First-principles data

r²SCAN run on low-density non-crystalline InGaZnO4 (mass density 4.75 g/cm³), O atom (bonded to 1 Ga and 3 Zn; to 1 Ga and 2 Zn without the defect; 3.57 Å from the defect) at an O vacancy holding one H (charge +1; as H on metal; the missing O was bonded to 2 Ga and 1 Zn; nearest metals Zn at 2.0 Å, Ga at 2.5 Å, Ga at 3.3 Å, In at 3.6 Å and In at 3.7 Å) (remark: not checked against measurements; a learned potential made the glass; includes a lasting rearrangement of the glass; without the cell's charged background, about 0.2 eV higher per unit of positive charge; with the core hole its sign may differ) finished: ΔE_B(O 1s, initial state) with respect to the pristine-film O average = -0.49 eV, initial-state O 1s core-level binding energy shift relative to the same atom in the defect-free structure = -0.17 eV